First-principles data

formula & system & theory & remark & result \\
\hline
amorphous Ga-Zn-O with Ga:Zn = 2:1 & O atom (bonded to 1 Ga and 2 Zn at 1.80 to 1.94 Å), undefected host, quenched structure no. 6 & LAK on r2SCAN geometries & such values missed their lab check; a learned potential made the glass & electric quadrupole coupling constant C_Q of the O-17 nucleus 5.45 MHz \\
non-crystalline In–Ga–Zn oxide with [In]:[Ga]:[Zn] = 2:1:3 & O atom (bonded to 3 Zn; 2.30 Å from the defect) at interstitial H (charge +1; as a hydroxyl; nearest metals Ga at 2.4 Å, Zn at 2.6 Å, Zn at 2.7 Å, In at 2.7 Å and Ga at 3.0 Å) & HSE06 on r2SCAN geometries & such values missed their lab check; a learned potential made the glass & electric quadrupole coupling constant C_Q of the O-17 nucleus 3.74 MHz \\
amorphous In-Zn-O with In:Zn = 1:5 & O atom (bonded to 1 In and 3 Zn; 3.68 Å from the defect) at an O vacancy (charge 0; the missing O was bonded to 4 Zn; nearest metals Zn at 1.7 Å, Zn at 1.8 Å, Zn at 1.9 Å, Zn at 2.1 Å and Zn at 3.2 Å) & r²SCAN & such values missed their lab check; a learned potential made the glass; it may ionize in a larger cell & electric quadrupole coupling constant C_Q of the O-17 nucleus 3.21 MHz; electric field gradient asymmetry parameter 0.89 \\
amorphous In-Ga-O with In:Ga = 3:1 & O atom (bonded to 3 In and 1 Ga; 3.32 Å from the defect) at interstitial H (charge -1; as H on metal; nearest metals Ga at 1.7 Å, In at 2.0 Å, Ga at 2.6 Å, In at 3.6 Å and Ga at 3.7 Å) & HSE06 on r2SCAN geometries & such values missed their lab check; a learned potential made the glass; usually not the lowest form at this charge & electric quadrupole coupling constant C_Q of the O-17 nucleus -2.88 MHz \\
amorphous In-Zn oxide (In:Zn = 1:2) & O atom (bonded to 2 In and 2 Zn; 3.36 Å from the defect) at interstitial H (charge -1; as a hydroxyl; nearest metals Zn at 2.5 Å, In at 2.8 Å, Zn at 2.9 Å, Zn at 3.1 Å and In at 3.1 Å) & LAK on r2SCAN geometries & such values missed their lab check; a learned potential made the glass; it may ionize in a larger cell; metals trap two of the electrons, and in HSE06 such forms are almost never as stable as charge +1 & electric quadrupole coupling constant C_Q of the O-17 nucleus 4.28 MHz \\
amorphous Ga-Zn oxide (Ga:Zn = 1:5) & O atom (bonded to 4 Zn; 3.88 Å from the defect) at an O vacancy (charge +2; the missing O was bonded to 4 Zn; nearest metals Zn at 2.3 Å, Zn at 2.4 Å, Zn at 2.6 Å, Zn at 3.3 Å and Zn at 3.4 Å) & r²SCAN & such values missed their lab check; a learned potential made the glass & electric quadrupole coupling constant C_Q of the O-17 nucleus -3.00 MHz; electric field gradient asymmetry parameter 0.33 \\
amorphous In-Zn-O with In:Zn = 1:3 & O atom (bonded to 1 In and 4 Zn; 2.66 Å from the defect) at an O vacancy holding one H (charge -1; as H on metal; the missing O was bonded to 1 In and 3 Zn; nearest metals Zn at 1.9 Å, Zn at 2.1 Å, Zn at 2.1 Å, In at 2.2 Å and Zn at 3.1 Å) & HSE06 on r2SCAN geometries & such values missed their lab check; a learned potential made the glass; it may ionize in a larger cell; metals trap two of the electrons, and in HSE06 such forms are almost never as stable as charge +1 & electric quadrupole coupling constant C_Q of the O-17 nucleus 1.47 MHz \\
amorphous Ga-Zn-O with Ga:Zn = 1:1 & O atom (bonded to 2 Ga and 1 Zn; 3.02 Å from the defect) (the lower in coupling of 2 such) at an O vacancy holding two H (charge 0; as two H on metals; the missing O was bonded to 2 Ga and 1 Zn; nearest metals Ga at 1.8 Å, Ga at 2.1 Å, Zn at 2.1 Å, Ga at 3.5 Å and Zn at 3.7 Å) & HSE06 on r2SCAN geometries & such values missed their lab check; a learned potential made the glass & electric quadrupole coupling constant C_Q of the O-17 nucleus 4.70 MHz \\
amorphous In-Ga-O with In:Ga = 2:1 & O atom (neighbours Ga at 1.85 Å (which has 4 O), In at 2.08 Å (5 O), In at 2.31 Å (5 O); 2.19 Å from the defect) at an O vacancy (charge +2; the missing O was bonded to 2 In and 2 Ga; nearest metals In at 2.1 Å, Ga at 2.2 Å, In at 2.2 Å, Ga at 2.5 Å and Ga at 3.7 Å) & HSE06 on r2SCAN geometries & such values missed their lab check; a learned potential made the glass & electric quadrupole coupling constant C_Q of the O-17 nucleus 5.62 MHz; electric field gradient asymmetry parameter 0.69 \\
a-Ga$_2$O$_3$ & O atom (bonded to 3 Ga; 3.32 Å from the defect) at interstitial H (charge +1; as a hydroxyl; nearest metals Ga at 2.4 Å, Ga at 2.5 Å, Ga at 2.7 Å, Ga at 3.0 Å and Ga at 3.5 Å) & HSE06 on r2SCAN geometries & such values missed their lab check; a learned potential made the glass; includes a lasting rearrangement of the glass & electric quadrupole coupling constant C_Q of the O-17 nucleus 5.15 MHz \\
amorphous In-Zn-O with In:Zn = 1:1 & O atom (bonded to 2 In and 2 Zn; 3.08 Å from the defect) at an O vacancy (charge +2; the missing O was bonded to 3 In and 1 Zn; nearest metals In at 2.0 Å, Zn at 2.2 Å, In at 2.4 Å, In at 2.5 Å and In at 3.5 Å) & r²SCAN & such values missed their lab check; a learned potential made the glass & electric quadrupole coupling constant C_Q of the O-17 nucleus 3.50 MHz; electric field gradient asymmetry parameter 0.74 \\
non-crystalline In–Ga–Zn oxide with [In]:[Ga]:[Zn] = 1:4:1 & O atom (bonded to 2 In, 1 Ga and 1 Zn; 2.32 Å from the defect) at interstitial H (charge -1; as a hydroxyl; nearest metals In at 2.4 Å, Ga at 2.5 Å, Ga at 2.7 Å, In at 2.8 Å and In at 2.8 Å) & LAK on r2SCAN geometries & such values missed their lab check; a learned potential made the glass; metals trap two of the electrons, and in HSE06 such forms are almost never as stable as charge +1; includes a lasting rearrangement of the glass & electric quadrupole coupling constant C_Q of the O-17 nucleus 3.35 MHz \\
non-crystalline In–Ga–Zn oxide with [In]:[Ga]:[Zn] = 2:3:1 & O atom (bonded to 3 In and 1 Ga; 3.03 Å from the defect) at interstitial H (charge +1; as a hydroxyl; nearest metals Ga at 2.5 Å, In at 2.6 Å, In at 2.8 Å, In at 2.8 Å and In at 3.1 Å) & LAK on r2SCAN geometries & such values missed their lab check; a learned potential made the glass & electric quadrupole coupling constant C_Q of the O-17 nucleus -2.50 MHz \\
non-crystalline In–Ga–Zn oxide with [In]:[Ga]:[Zn] = 3:2:1 & O atom (bonded to 1 In, 1 Ga and 1 Zn at 1.82 to 2.31 Å), undefected host, quenched structure no. 5 & LAK on r2SCAN geometries & such values missed their lab check; a learned potential made the glass & electric quadrupole coupling constant C_Q of the O-17 nucleus 3.82 MHz \\
amorphous Ga-Zn oxide (Ga:Zn = 1:2) & O atom (bonded to 1 Ga and 3 Zn; 3.79 Å from the defect) at an O vacancy (charge 0; the missing O was bonded to 1 Ga and 3 Zn; nearest metals Zn at 1.4 Å, Zn at 1.8 Å, Zn at 1.8 Å, Ga at 3.2 Å and Zn at 3.2 Å) & LAK on r2SCAN geometries & such values missed their lab check; a learned potential made the glass; includes a lasting rearrangement of the glass & electric quadrupole coupling constant C_Q of the O-17 nucleus 3.13 MHz \\
non-crystalline In–Ga–Zn oxide with [In]:[Ga]:[Zn] = 3:1:1 & O atom (bonded to 2 In, 1 Ga and 1 Zn; 3.47 Å from the defect) at an O vacancy (charge +2; the missing O was bonded to 3 In and 1 Zn; nearest metals In at 2.2 Å, In at 2.4 Å, Zn at 2.7 Å, In at 2.7 Å and Zn at 2.9 Å) & HSE06 on r2SCAN geometries & such values missed their lab check; a learned potential made the glass; the sign means little, as η is near 1 & electric quadrupole coupling constant C_Q of the O-17 nucleus -2.12 MHz \\
amorphous In-Ga-O with In:Ga = 1:2 & O atom (bonded to 1 In and 2 Ga; 2.94 Å from the defect) at interstitial H (charge -1; as H on metal; nearest metals In at 1.8 Å, In at 1.9 Å, Ga at 2.6 Å, Ga at 3.0 Å and Ga at 3.1 Å) & r²SCAN & such values missed their lab check; a learned potential made the glass; usually not the lowest form at this charge; includes a lasting rearrangement of the glass & electric quadrupole coupling constant C_Q of the O-17 nucleus 5.53 MHz; electric field gradient asymmetry parameter 0.29 \\
amorphous In-Zn-O with In:Zn = 2:1 & O atom (bonded to 3 In; to 3 In and 1 Zn without the defect; 3.74 Å from the defect) at interstitial H (charge -1; as H on metal; nearest metals Zn at 1.6 Å, Zn at 1.7 Å, In at 2.9 Å, In at 3.3 Å and Zn at 3.6 Å) & LAK on r2SCAN geometries & such values missed their lab check; a learned potential made the glass; usually not the lowest form at this charge; includes a lasting rearrangement of the glass & electric quadrupole coupling constant C_Q of the O-17 nucleus 4.92 MHz \\
non-crystalline In–Ga–Zn oxide with [In]:[Ga]:[Zn] = 1:3:6 & O atom (bonded to 1 Ga and 3 Zn; 3.12 Å from the defect) at an O vacancy (charge 0; the missing O was bonded to 1 In, 1 Ga and 2 Zn; nearest metals Zn at 1.6 Å, Zn at 1.7 Å, In at 2.2 Å, Ga at 2.4 Å and Zn at 2.8 Å) & r²SCAN & such values missed their lab check; a learned potential made the glass & electric quadrupole coupling constant C_Q of the O-17 nucleus -3.22 MHz; electric field gradient asymmetry parameter 0.52 \\
non-crystalline In–Ga–Zn oxide with [In]:[Ga]:[Zn] = 1:3:2 & O atom (bonded to 1 In, 1 Ga and 2 Zn; 2.89 Å from the defect) at an O vacancy holding two H (charge +2; as one H on metal and a hydroxyl; the missing O was bonded to 2 Ga and 2 Zn; nearest metals Zn at 1.5 Å, Ga at 1.9 Å, Zn at 2.2 Å, Ga at 2.3 Å and Ga at 3.3 Å) & r²SCAN & such values missed their lab check; a learned potential made the glass & electric quadrupole coupling constant C_Q of the O-17 nucleus -3.00 MHz; electric field gradient asymmetry parameter 0.20 \\
a-InGaZnO$_4$ model prepared by cooling at 3 K/ps & O atom (bonded to 3 In and 1 Zn; 2.98 Å from the defect) at an O vacancy with one H 2.9 Å away (charge -1; as H on metal; the missing O was bonded to 3 In; the metals nearest to the vacant site are In at 1.9 Å, In at 1.9 Å, In at 2.0 Å, Zn at 2.9 Å and Ga at 3.5 Å) & r²SCAN & such values missed their lab check; a learned potential made the glass; metals trap two of the electrons, and in HSE06 such forms are almost never as stable as charge +1; includes a lasting rearrangement of the glass & electric quadrupole coupling constant C_Q of the O-17 nucleus -3.43 MHz; electric field gradient asymmetry parameter 0.52 \\
amorphous In-Ga-O with In:Ga = 1:1 & O atom (bonded to 2 In and 1 Ga; 2.68 Å from the defect) at interstitial H (charge -1; as H on metal; nearest metals Ga at 1.5 Å, Ga at 1.7 Å, Ga at 2.9 Å, In at 3.0 Å and In at 3.3 Å) & HSE06 on r2SCAN geometries & such values missed their lab check; a learned potential made the glass; usually not the lowest form at this charge & electric quadrupole coupling constant C_Q of the O-17 nucleus 4.37 MHz \\
amorphous In-Zn-O with In:Zn = 5:1 & O atom (bonded to 3 In and 1 Zn; 3.12 Å from the defect) at an O vacancy holding one H (charge +1; as H on metal; the missing O was bonded to 4 In; nearest metals In at 2.0 Å, In at 2.4 Å, In at 2.5 Å, In at 2.7 Å and Zn at 3.1 Å) & LAK on r2SCAN geometries & such values missed their lab check; a learned potential made the glass & electric quadrupole coupling constant C_Q of the O-17 nucleus 3.35 MHz \\
non-crystalline In–Ga–Zn oxide with [In]:[Ga]:[Zn] = 5:1:6 & O atom (bonded to 2 In and 2 Zn; 3.62 Å from the defect) at interstitial H (charge +1; as a hydroxyl; nearest metals Zn at 2.5 Å, Zn at 2.5 Å, Zn at 2.5 Å, Zn at 2.6 Å and Zn at 2.8 Å) & HSE06 on r2SCAN geometries & such values missed their lab check; a learned potential made the glass; includes a lasting rearrangement of the glass & electric quadrupole coupling constant C_Q of the O-17 nucleus 4.87 MHz \\